We ran MACE-MPA-0 (machine-learned potential) on Fe9Al2Ge (space group #164) and found that its shear modulus (Hill average) is 54.99 GPa, its Young's modulus (Hill average) is 148.7 GPa, its elastic constant C11 is 293.6 GPa, its elastic constant C12 is 121.7 GPa, its elastic constant C13 is 87.26 GPa and its elastic constant C33 is 328.4 GPa.
When Rb2Pb3Te5 (space group #12) (in the unit cell of Rb2Ge3Te5) is calculated with r²SCAN, the shear modulus (Hill average) is 7.24 GPa, the Young's modulus (Hill average) is 19.96 GPa, the Poisson's ratio (Hill average) is 0.379, the longitudinal speed of sound in a polycrystal is 2.390 km/s and the transverse speed of sound in a polycrystal is 1.054 km/s.
We ran r²SCAN on BaSrHgSi (space group F-43m) and found that its shear modulus (Hill average) is 22.74 GPa, its Young's modulus (Hill average) is 56.00 GPa, its elastic constant C11 is 66.72 GPa, its elastic constant C12 is 18.79 GPa and its elastic constant C44 is 21.95 GPa.
We ran rev-vdW-DF2 on HfSHCl (space group #160) and found that its shear modulus (Hill average) is 31.50 GPa, its Young's modulus (Hill average) is 78.75 GPa, its elastic constant C11 is 194.7 GPa, its elastic constant C12 is 54.35 GPa and its elastic constant C13 is 10.56 GPa.
When V3Co2Ga3 (space group P-62m) is calculated with PET-OMat-S (machine-learned potential), the shear modulus (Hill average) is 75.46 GPa, the Young's modulus (Hill average) is 196.1 GPa, the elastic constant C11 is 254.8 GPa, the elastic constant C12 is 112.8 GPa, the elastic constant C13 is 122.0 GPa and the elastic constant C33 is 243.5 GPa.
We ran rev-vdW-DF2 on CaClI (space group C2/m) and found that its shear modulus (Hill average) is 5.69 GPa, its Young's modulus (Hill average) is 15.10 GPa and its Poisson's ratio (Hill average) is 0.328.
When Cu3Ag2Sn (space group #38) is calculated with PET-OMAD-S (machine-learned potential), the shear modulus (Hill average) is 32.51 GPa, the Young's modulus (Hill average) is 89.12 GPa, the Poisson's ratio (Hill average) is 0.371, the longitudinal speed of sound in a polycrystal is 4.022 km/s, the transverse speed of sound in a polycrystal is 1.824 km/s and the elastic Debye temperature is 249.0 K.
When Pd7Al (space group #139) is calculated with EAM (force field), the shear modulus (Hill average) is 45.05 GPa, the Young's modulus (Hill average) is 124.1 GPa, the elastic constant C11 is 205.5 GPa, the elastic constant C12 is 151.3 GPa, the elastic constant C13 is 150.9 GPa and the elastic constant C33 is 202.9 GPa.
When KBiSn2O6 (space group #146) is calculated with GGA-PBEsol, the shear modulus (Hill average) is 65.34 GPa, the Young's modulus (Hill average) is 166.9 GPa, the elastic constant C11 is 232.6 GPa, the elastic constant C12 is 111.3 GPa and the elastic constant C13 is 67.66 GPa.
We ran PET-OMat-S (machine-learned potential) on CoIr6Al (space group #123) and found that its shear modulus (Hill average) is 153.9 GPa, its Young's modulus (Hill average) is 390.0 GPa, its elastic constant C11 is 425.7 GPa, its elastic constant C12 is 198.2 GPa, its elastic constant C13 is 199.3 GPa and its elastic constant C33 is 464.2 GPa.
We ran PET-OMat-S (machine-learned potential) on La2PdNiBi2 (space group #187) and found that its shear modulus (Hill average) is 21.94 GPa, its Young's modulus (Hill average) is 59.48 GPa, its elastic constant C11 is 115.0 GPa, its elastic constant C12 is 87.01 GPa, its elastic constant C13 is 44.76 GPa and its elastic constant C33 is 74.17 GPa.
We ran GFN1-xTB (tight binding) on B3AlP3As (space group #25) and found that its shear modulus (Hill average) is 75.10 GPa, its Young's modulus (Hill average) is 188.2 GPa, its Poisson's ratio (Hill average) is 0.253, its Vickers hardness (empirical estimate) is 11.34 GPa, its longitudinal speed of sound in a polycrystal is 8.295 km/s and its transverse speed of sound in a polycrystal is 4.770 km/s.
When Zr4CoSe8 (space group C2/m) is calculated with PET-OMat-S (machine-learned potential), the shear modulus (Hill average) is 32.57 GPa, the Young's modulus (Hill average) is 79.98 GPa, the Poisson's ratio (Hill average) is 0.228, the longitudinal speed of sound in a polycrystal is 3.967 km/s, the transverse speed of sound in a polycrystal is 2.355 km/s and the elastic Debye temperature is 273.2 K.
We ran GGA-PBEsol on RbBeAs (space group P63/mmc) (on the lattice of RbBeP) and found that its shear modulus (Hill average) is 35.37 GPa, its Young's modulus (Hill average) is 88.18 GPa, its elastic constant C11 is 144.6 GPa, its elastic constant C12 is 48.87 GPa and its elastic constant C13 is 15.26 GPa.
We ran MACE-MPA-0 (machine-learned potential) on SmNiRuGe2 (space group #119) and found that its shear modulus (Hill average) is 50.61 GPa, its Young's modulus (Hill average) is 130.6 GPa, its elastic constant C11 is 162.0 GPa, its elastic constant C12 is 61.27 GPa, its elastic constant C13 is 84.65 GPa and its elastic constant C33 is 150.3 GPa.
When NaPbRhH6 (space group F-43m) is calculated with MACE-MPA-0 (machine-learned potential), the shear modulus (Hill average) is 11.92 GPa, the Young's modulus (Hill average) is 32.62 GPa, the elastic constant C11 is 66.72 GPa, the elastic constant C12 is 28.58 GPa, the elastic constant C44 is 8.62 GPa and the Poisson's ratio (Hill average) is 0.368.
We ran GAM on Ga2SbP (space group #26) (in the unit cell of Ga2AsP) and found that its shear modulus (Hill average) is 41.03 GPa, its Young's modulus (Hill average) is 107.3 GPa, its Poisson's ratio (Hill average) is 0.307, its longitudinal speed of sound in a polycrystal is 5.255 km/s and its transverse speed of sound in a polycrystal is 2.773 km/s.
We ran PET-OMat-S (machine-learned potential) on TiNi3 (space group #166) and found that its shear modulus (Hill average) is 89.17 GPa, its Young's modulus (Hill average) is 232.2 GPa, its energy relative to the I4/mmm structure is -47.38 meV/atom, its Poisson's ratio (Hill average) is 0.302, its longitudinal speed of sound in a polycrystal is 6.283 km/s and its transverse speed of sound in a polycrystal is 3.345 km/s.
We ran rigid-ion Morse (force field) on perovskite MgGeO3 and found that its shear modulus (Hill average) is 125.9 GPa, its Young's modulus (Hill average) is 317.1 GPa, its Poisson's ratio (Hill average) is 0.259, its longitudinal speed of sound in a polycrystal is 8.693 km/s, its transverse speed of sound in a polycrystal is 4.957 km/s and its elastic Debye temperature is 777.4 K. Experiment gives MgGeO3 (ilmenite structure, R-3) a longitudinal speed of sound of 7.97 km/s (polycrystal) and a transverse speed of sound of 4.21 km/s (polycrystal).
When HfMoS2Te2 (space group #187) is calculated with rev-vdW-DF2, the shear modulus (Hill average) is 22.74 GPa, the Young's modulus (Hill average) is 57.67 GPa, the elastic constant C11 is 128.9 GPa, the elastic constant C12 is 44.52 GPa, the elastic constant C13 is 15.85 GPa and the elastic constant C33 is 38.62 GPa.
We ran MACE-MPA-0 (machine-learned potential) on Rb2LiAuH6 (space group #139) and found that its shear modulus (Hill average) is 10.79 GPa, its Young's modulus (Hill average) is 26.19 GPa, its elastic constant C11 is 29.75 GPa, its elastic constant C12 is 9.85 GPa, its elastic constant C13 is 8.29 GPa and its elastic constant C33 is 25.30 GPa.
When Ta5MoCo4 (space group P4/mmm) is calculated with EAM (force field), the shear modulus (Hill average) is 40.30 GPa, the Young's modulus (Hill average) is 112.1 GPa, the elastic constant C11 is 182.5 GPa, the elastic constant C12 is 171.6 GPa, the elastic constant C13 is 155.0 GPa and the elastic constant C33 is 221.1 GPa.
When Lu6P2SbAs3 (space group #8) is calculated with PET-OMat-S (machine-learned potential), the shear modulus (Hill average) is 51.08 GPa, the Young's modulus (Hill average) is 126.2 GPa, the Poisson's ratio (Hill average) is 0.236, the longitudinal speed of sound in a polycrystal is 4.131 km/s, the transverse speed of sound in a polycrystal is 2.429 km/s and the elastic Debye temperature is 280.6 K.
When Zn2Cd3Hg3Se2Te6 (space group #1) is calculated with MACE-MPA-0 (machine-learned potential), the shear modulus (Hill average) is 14.49 GPa, the Young's modulus (Hill average) is 38.48 GPa, the Poisson's ratio (Hill average) is 0.328, the longitudinal speed of sound in a polycrystal is 3.022 km/s, the transverse speed of sound in a polycrystal is 1.530 km/s and the elastic Debye temperature is 158.5 K.
When RbLiHgTe2 (space group #119) (in the unit cell of CsLiHgTe2) is calculated with r²SCAN, the shear modulus (Hill average) is 7.77 GPa, the Young's modulus (Hill average) is 19.90 GPa, the elastic constant C11 is 40.32 GPa, the elastic constant C12 is 2.33 GPa and the elastic constant C13 is 6.84 GPa.
When Rh2Ni (space group C2/m) is calculated with SevenNet-0 (machine-learned potential), the shear modulus (Hill average) is 74.63 GPa, the Young's modulus (Hill average) is 204.5 GPa, the Poisson's ratio (Hill average) is 0.370, the longitudinal speed of sound in a polycrystal is 5.734 km/s, the transverse speed of sound in a polycrystal is 2.604 km/s and the elastic Debye temperature is 368.9 K.
When Nb4Au3 (space group #191) is calculated with PET-MAD-S 1.6 (machine-learned potential), the shear modulus (Hill average) is 72.31 GPa, the Young's modulus (Hill average) is 192.8 GPa, the elastic constant C11 is 297.3 GPa, the elastic constant C12 is 169.9 GPa, the elastic constant C13 is 121.3 GPa and the elastic constant C33 is 313.1 GPa.
When body-centered cubic Rb is calculated with PET-OMat-S (machine-learned potential), the shear modulus (Hill average) is 0.59 GPa, the Young's modulus (Hill average) is 1.69 GPa, the elastic constant C11 is 4.16 GPa, the elastic constant C12 is 3.67 GPa, the elastic constant C44 is 1.06 GPa and the Poisson's ratio (Hill average) is 0.426. As measured, Rb (Im-3m) has a shear modulus of 0.91 GPa (bcc, 298 K, annealed), a Young's modulus of 2.35 GPa (bcc, 300 K, annealed), a C11 of 2.96 GPa (single crystal, 298 K), a C12 of 2.44 GPa (bcc), a C44 of 1.7 GPa (bcc, 298 K) and a Poisson's ratio of 0.292 (bcc).
When SiTe (space group #36) (relaxed from P21) is calculated with BEEF-vdW, the shear modulus (Hill average) is 12.85 GPa, the Young's modulus (Hill average) is 31.03 GPa, the energy relative to the Cmc21 structure is -0.030 meV/atom and the Poisson's ratio (Hill average) is 0.207.
When CaSnZn2O4 (space group #25) is calculated with MACE-MPA-0 (machine-learned potential), the shear modulus (Hill average) is 10.16 GPa, the Young's modulus (Hill average) is 28.82 GPa, the Poisson's ratio (Hill average) is 0.417, the longitudinal speed of sound in a polycrystal is 4.059 km/s, the transverse speed of sound in a polycrystal is 1.528 km/s and the elastic Debye temperature is 201.3 K.
When LaFe7O12 (space group #204) is calculated with MACE-MPA-0 (machine-learned potential), the shear modulus (Hill average) is 55.89 GPa, the Young's modulus (Hill average) is 150.3 GPa, the elastic constant C11 is 205.8 GPa, the elastic constant C12 is 138.2 GPa, the elastic constant C44 is 78.30 GPa and the Poisson's ratio (Hill average) is 0.344.
We ran PET-OMat-S (machine-learned potential) on CaEu2Al6Ge6 (space group #162) and found that its shear modulus (Hill average) is 30.11 GPa, its Young's modulus (Hill average) is 76.29 GPa, its elastic constant C11 is 102.7 GPa, its elastic constant C12 is 30.79 GPa, its elastic constant C13 is 38.36 GPa and its elastic constant C33 is 74.08 GPa.